Calculated properties

Crystal  Symmetry  System  Functional  Remark  Result
surface reaction SiH2I2(ads) → SiHI2(ads) + H(ads) on Co/Si-terminated CoSi(100) with 13.7 Si adatoms per nm²  -  1.17 nm² surface supercell  r2SCAN+rVV10//rev-vdW-DF2  the same calculation in rev-vdW-DF2 missed its lab check on clean surfaces' barriers; the slab's lower magnetic state isn't used  activation energy (Ea) relative to the adsorbed reactant state 0.39 eV; reverse activation energy relative to the separately adsorbed products 1.47 eV; TS energy vs. gas-phase reactant -0.22 eV
amorphous SiO2 capped with amorphous HfO2  -  interstitial O (charge 0; 1.8 Å into the amorphous HfO2 from the interface; nearest its centre are O at 0.0 Å, Hf at 2.1 Å and Hf at 2.2 Å) in a stack  PBEsol on HSE06 geometries  atoms' shifts narrowly missed their lab check; one small model of the interface; includes a wider rearrangement of the stack; atoms move off their sites  defect-induced ΔEB(O 1s) (initial state, one atom 3.1 Å from the defect center, highest of 3 distinct values there) 2.54 eV; defect-induced initial-state Si 2p core-level shift for one atom 3.1 Å from the defect center 0.25 eV; defect-induced initial-state O 1s core-level shift for one atom 3.4 Å from the defect center 0.20 eV
one Nb atom on free-standing monolayer 1T-ZrS2 with two S vacancies, one in each face and as close as they can be  -  -  rev-vdW-DF2 on r2SCAN+rVV10 geometries  not checked against measurements; the empty opening is metastable  ΔE‡ for passage through the sheet, relative to the landing site 1.75 eV
H-terminated Si(110) (apart from the reaction site)  -  band of the bend of SiH bonded to Ge and two Si (2 modes per cell) beside the reacting site before the step GeH4(g) → GeH3* + H* (at two bonded surface atoms (bare Ge and bare Ge)), 1.3 nm² supercell  DFT-PBEsol  not checked against measurements  IIR per cell (E ⊥ surface) 0.9 km/mol
amorphous In-Ga-O with In:Ga = 1:5  -  O atom (bonded to 1 In and 2 Ga; 2.96 Å from the defect) at an O vacancy (charge +2; the missing O was bonded to 3 Ga; nearest metals Ga at 2.1 Å, Ga at 2.4 Å, Ga at 3.0 Å, Ga at 3.1 Å and Ga at 3.6 Å)  HSE06 on r2SCAN geometries  such values missed their lab check; a learned potential made the glass; includes a lasting rearrangement of the glass; the sign means little, as η is near 1  ¹⁷O QCC (C_Q) -5.59 MHz
SrF2  Fm-3m  fluorite-type structure, in shear on (111) along [11-2], other stresses relaxed  DFT-PBEsol  past the first instability in r2SCAN  true stress in shear at 24.5% strain 8.68 GPa; true stress in shear at 28% strain 9.46 GPa; true stress in shear at 31.5% strain 9.12 GPa
reaction SiH3CH3* → CH3* + SiH3* on Si-terminated IrSi(011) (axes b < a < c) precovered with 2.5 CH2CHCH2 per nm²  -  1.57 nm² surface supercell  RPBE//rev-vdW-DF2  -  TS energy vs. gas-phase reactant 2.89 eV; transition-state energy relative to that on the clean surface, both referenced to the gas phase 1.00 eV
gaseous IrHCl3  -  name: trichlorohydridoiridium  G0W0@ωB97X-D3(BJ)//ωB97X-D3(BJ)  not checked against measurements  vertical ionization energy from occupied level 1 (counted from the HOMO, degenerate levels as one) 9.7 eV; vertical ionization energy from occupied level 2 (counted from the HOMO, degenerate levels as one) 10.0 eV; vertical ionization energy from occupied level 3 (counted from the HOMO, degenerate levels as one) 10.3 eV; vertical ionization energy from occupied level 4 (counted from the HOMO, degenerate levels as one) 10.6 eV; vertical ionization energy from occupied level 5 (counted from the HOMO, degenerate levels as one) 11.5 eV; vertical ionization energy from occupied level 6 (counted from the HOMO, degenerate levels as one) 11.9 eV
Ru diffusion along the Rh(111)/Ta-terminated WC-type TaN(0001) coincidence interface  -  16:13 lattice match, 13.9° rotation, strains of 1.5% and 1.5% in TaN  RPBE  the same calculation in r2SCAN missed its lab check; an idealized interface  excess energy of Ru on a substitutional site over the most favorable Ru configuration there 0.00 eV; ΔE(Ru_Rh–V_Rh) vs. the lowest-energy Ru configuration there 1.28 eV
GaP  -  Si–vacancy defect pair (Si_Ga–Va_Ga), charge 0, spin 1, about Cs symmetry, nucleus: P with 3 Ga at 2.33 to 2.35 Å, 3.59 Å from the atom with the most spin  r2SCAN on HSE06 geometries  the isotropic part lacks core polarization  isotropic component of the phosphorus-31 hyperfine tensor 182 MHz; dipolar ³¹P hyperfine coupling T (A∥ = A_iso + 2T) 23.8 MHz
YAl3N4  Cm  interstitial O, an ordered alloy  DFT-HSE06  a lower state may be missing; this method missed its lab check  upper limit of the stable charge-state range 2 e
S2W  -  PKA on the S sublattice, 2H polytype, 3 W bonds, 150-atom cell, 0 K, lattice relaxed with r2SCAN+rVV10, recoil direction [0.8 -1 0.2 -0.14], 60° from a bond, straight path passing 1.4 Å from the S atom 2.8 Å ahead, single trajectory, initial kinetic energy 14.3 eV  HSE06 on r2SCAN geometries  not checked against measurements  total formation energy of the relaxed residual defects 6.57 eV